LAK run on As2S2Se in R3m, +1% biaxial strain in the (0001) plane finished: calculated min. direct gap = 1.066 eV
r2SCAN0 run on Ba4SbAsBr2 in I-4m2 finished: calculated min. direct gap = 2.078 eV
vdW-DF-cx run on W3S2Se2Te2 in P3m1, -3% biaxial strain in the (0001) plane (remark: doubtful: the gap is so narrow that the bands may be crossed or inverted) finished: calculated min. direct gap = 0.597 eV
r²SCAN run on LiVSe2 in R3m, +1.5% biaxial strain in the (0001) plane, other dimensions held finished: calculated min. direct gap = 0.632 eV
DSH run on ZrSe2O6 in P-3m1, -1.5% biaxial strain in the (0001) plane finished: calculated min. direct gap = 6.784 eV
HSE06+D3(BJ) run on C13H17Cl2N5O2Pt in P-1 finished: calculated min. direct gap = 2.592 eV
PBE0 run on CaAu2GeS2Se2 in C2, +2.4% biaxial strain in the (100) plane, other dimensions held finished: calculated min. direct gap = 2.881 eV
HSE06+D3(BJ) run on C14H4O12 in P-1 finished: calculated min. direct gap = 3.255 eV, orientationally averaged effective hole mass (harmonic average) = 1.732 m_0
DD-r2SCANH run on CClN in Pmmn, at 3 GPa finished: calculated min. direct gap = 9.231 eV
DFT-LDA run on GaBr2 in Cm finished: calculated min. direct gap = 2.851 eV
GW (G0W0 from r2SCAN) run on β-tetrathiafulvalene (C6H4S4) finished: calculated min. direct gap = 3.677 eV
WC run on Ba3ZrTi2O9 in P-3m1 finished: calculated min. direct gap = 2.291 eV
HSE06+D3 run on C16H10ZnN4O2 in P-1, +2.4% uniaxial strain along [100], other dimensions held finished: calculated min. direct gap = 3.547 eV, ΔE vs. the undeformed cell = -0.094 meV/atom, applied uniaxial stress (σ > 0 for tension) = 0.284 GPa
DFT-LDA run on chalcopyrite LiInSe2 finished: calculated min. direct gap = 1.513 eV [expt.: LiInSe2 (Pna21): band gap 2.83 eV (298 K)]
B1WC run on Sc4Si3GeO14 in R-3m finished: calculated min. direct gap = 5.394 eV, median photon energy of the optical transitions = 10.98 eV
HISS run on SnO2 in C2/m finished: calculated min. direct gap = 4.680 eV [expt.: SnO2 (P42/mnm): band gap 3.5 eV (approximate)]